Computed values

At the r2SCAN level, BaCrMoTe4 in P-1 shows a highest magnetic moment on any atom of 3.13 Bohr magnetons, a magnetisation μ_0M of 0.00 T, an absolute spin polarisation at the Fermi level of 0.00 % and an energy of the lowest non-ferromagnetic order relative to the ferromagnetic state of -8 meV per magnetic atom.
According to r2SCAN, Ca2LaGaS5 in P4/mmm has an atomic volume of 23.2 Å³/atom.
At the r²SCAN+rVV10 level, Tl4O(CO3) in Pc shows a magnetic moment per atom of 0.00 μB per atom.
According to HSE06, trigonal BCs₃I₆ in P3 has a calculated min. direct gap of 3.90 eV.
At the HSE06 level, hexagonal KLaO₆ReTc in P6̄m2 shows a calculated min. direct gap of 1.68 eV, a calculated density of 7.26 g/cc and a ΔE vs. competing phases of 161 meV atom⁻¹.
According to r2SCAN, YCoIn2 in Imma has a calculated band gap E_g of 0.00 eV.
At the r2SCAN level, monoclinic Ga₂H₄MnO₁₀Rb₃ in P2 shows an atomic volume of 15.4 Å³/atom.
At the r²SCAN+DMFT at 600 K with a fixed double counting, paramagnetic level, tetragonal B₂BeFe₅ in I4/mcm (double counting: fixed, bands: r2scan, kelvin: 600) shows a paramagnetic DMFT band gap of 0.0 eV, a largest long-time local moment (z component, paramagnetic DMFT) of 0.97 Bohr magnetons and a largest single-axis instantaneous local moment from dynamical mean-field theory of 1.95 Bohr magnetons.
At the r²SCAN+U level, rhombohedral IInNi₃O₈ in R3̄m shows an atomic volume of 14.1 Å³/atom.
At the optB88-vdW level, cubic FeGaMnTi in F4̄3m shows a formation enthalpy of -0.30 eV per atom.
According to HSE06, monoclinic BNi₄O₇V in P2/m has a formation enthalpy of -1.92 eV per atom.
At the r2SCAN level, YMo2N3 in Cmcm shows an atomic volume of 12.6 Å³/atom.
According to r²SCAN+U, tetragonal O₄ReTi in I4₁md has a max. AM spin splitting of 0.57 eV, an average altermagnetic (AM) splitting of opposite-spin bands of 0.123 eV and an energy gain of the most stable altermagnetic configuration over the lowest non-altermagnetic one of 2.0 meV per magnetic atom.
According to r2SCAN, hexagonal Ge₂Mn₂NbTi in P6̄2m has a formation enthalpy of -0.51 eV per atom.
According to PBEsol+DMFT at 600 K with a fixed double counting, paramagnetic, monoclinic AlGe₃MoV in C2 (double counting: fixed, bands: pbesol, kelvin: 600) has a paramagnetic DMFT band gap of 0.0 eV, a mass enhancement m*/m from DFT+DMFT of 1.34, a coefficient of the T-linear electronic heat capacity per formula unit in DMFT of 13.1 mJ/(mol K²), a largest long-time local moment (z component, paramagnetic DMFT) of 0.52 Bohr magnetons and a largest single-axis instantaneous local moment from dynamical mean-field theory of 1.97 Bohr magnetons.
At the SCAN level, La3AlC in Pm-3m shows a magnetic moment per atom of 0.00 μB per atom.
At the r²SCAN+U level, rhombohedral ordered CrBr₁.₅Cl₁.₅ in R32 shows a bulk modulus B_0 of 31 GPa.
According to r²SCAN+rVV10, monoclinic Ag₂S₃SnZn in P2₁ has a calculated density of 5.47 g/cc, a ΔE vs. competing phases of 50 meV atom⁻¹ and a cohesive energy (E_coh) of 3.41 eV per atom.
According to r2SCAN, tetragonal Al₄Ir₃Mn₄ in I4mm has a formation enthalpy of -0.59 eV per atom.
At the r²SCAN+rVV10 level, monoclinic O₅SnTi₂ in P2₁/m shows an atomic volume of 13.0 Å³/atom.
At the r2SCAN level, triclinic AlIn₂O₄ in P1̄ shows a formation enthalpy of -2.19 eV per atom.
According to r2SCAN, rhombohedral AlCoGeMgO₆ in R3̄ has a bulk modulus B_0 of 236 GPa.
At the r2SCAN level, Fe2Ru3Ga in P4/mmm shows a highest magnetic moment on any atom of 3.13 Bohr magnetons, a magnetisation μ_0M of 0.00 T, an absolute spin polarisation at the Fermi level of 0.00 % and an energy of the lowest non-ferromagnetic order relative to the ferromagnetic state of -13 meV per magnetic atom.
At the r2SCAN level, chalcopyrite-type zinc germanium diphosphide shows a structural energy difference, α-NaFeO₂-type minus given structure of 416 meV atom⁻¹.
At the r2SCAN level, monoclinic Ag₃GeO₅Sc in P2₁/c shows a formation enthalpy of -1.51 eV per atom.
According to r2SCAN, the (12-32) surface of BeSiN2 in R32 (remark: may be polar) has a surface formation energy of 1.97 J m⁻².
According to r2SCAN, tetragonal C₅CaCo₄RuY₄ in P4₂/m has a highest magnetic moment on any atom of 1.49 Bohr magnetons, a magnetisation μ_0M of 0.00 T, an absolute spin polarisation at the Fermi level of 0.00 % and an energy of the lowest non-ferromagnetic order relative to the ferromagnetic state of -47 meV per magnetic atom.
According to r2SCAN, monoclinic CoN₅Ti₂Y₂ in C2/m has a highest magnetic moment on any atom of 1.83 Bohr magnetons, a magnetisation μ_0M of 0.00 T, an absolute spin polarisation at the Fermi level of 0.00 % and an energy of the lowest non-ferromagnetic order relative to the ferromagnetic state of -48 meV per magnetic atom.
At the LDA level, hexagonal Au₂Mn₃Th in P6/mmm shows a turn angle per unit length of the magnetic spiral by the generalized Bloch theorem (GBT) of 0 ° per nm.
According to HSE06, hexagonal MgO₂Ti in P6₃/mmc has a calculated band gap E_g of 1.76 eV.
At the r2SCAN level, orthorhombic Ir₅SiTa₂ in Cmc2₁ (spin-paired calculation) shows a formation enthalpy of -0.55 eV per atom.
According to PBEsol, the cubic Ca₄CoMg(100) surface in F4̄3m (spin-paired calculation) has a surface formation energy of 0.69 J m⁻².